We ran MS1 on Pb3 Si2 Sn3 in P3m1, trigonal (under biaxial strain of +0.5% in the (0001) plane) and found that its density of states N(E) averaged over approximately E_F ± 0.2 eV is 0.188 states/eV per atom, its energy difference ΔE with respect to the unstrained lattice is 0.254 meV/atom and its average in-plane normal stress (+ tensile, − compressive) is 0.298 GPa.

Experimentally, Al1 Li1 O2 (γ, P41212) has a density of 2.55 g/cm³. When Al1 Li1 O2 in R-3m, rhombohedral is calculated with HSE06, the crystal density is 2.832 g/cm^3, the average nearest-neighbour interatomic distance is 1.790 Å, the unit-cell edge length a is 2.861 Å, the unit-cell parameter c is 16.36 Å and the avg. distance from Li to its 2 NNs is 1.747 Å.